DFT (r2SCAN) predicts that rhombohedral Pd6La2Si (R-3m) has an average QTAIM atomic volume of La of 19.8 Å3, an average QTAIM atomic volume of Pd of 19.4 Å3 and an average QTAIM atomic volume of Si of 12.4 Å3.
DFT (r2SCAN) gives La2CuSi3 (Imm2) an average QTAIM atomic volume of La of 22.1 Å3, an average QTAIM atomic volume of Cu of 18.2 Å3 and an average QTAIM atomic volume of Si of 21.8 Å3.
r2SCAN+U predicts that Ca3Fe2Re2O12 (P1) has an average QTAIM atomic volume of Ca of 11.2 Å3, an average QTAIM atomic volume of Fe of 8.7 Å3, an average QTAIM atomic volume of Re of 8.7 Å3 and an average QTAIM atomic volume of O of 13.1 Å3.
r2SCAN+rVV10 predicts that C8H6N6NiZn (C2/c) has an average QTAIM atomic volume of Zn of 10.7 Å3, an average QTAIM atomic volume of Ni of 11.1 Å3, an average QTAIM atomic volume of C of 10.7 Å3, an average QTAIM atomic volume of N of 21.0 Å3 and an average QTAIM atomic volume of H of 6.9 Å3.
DFT (r2SCAN) predicts that triclinic In2Sc13 (P-1) has an average QTAIM atomic volume of Sc of 21.4 Å3 and an average QTAIM atomic volume of In of 40.7 Å3.
DFT (r2SCAN) predicts that Sc11Mg9Ni4 (Cmmm) has an average QTAIM atomic volume of Sc of 15.7 Å3, an average QTAIM atomic volume of Mg of 18.8 Å3 and an average QTAIM atomic volume of Ni of 33.8 Å3.
DFT (r2SCAN) predicts that orthorhombic Ca2SiS4 (Fddd) has an average QTAIM atomic volume of Ca of 14.5 Å3, an average QTAIM atomic volume of Si of 5.6 Å3 and an average QTAIM atomic volume of S of 33.6 Å3.
DFT (r2SCAN) gives Cu3AuSn (P213) an average QTAIM atomic volume of Cu of 13.2 Å3, an average QTAIM atomic volume of Au of 20.5 Å3 and an average QTAIM atomic volume of Sn of 18.3 Å3.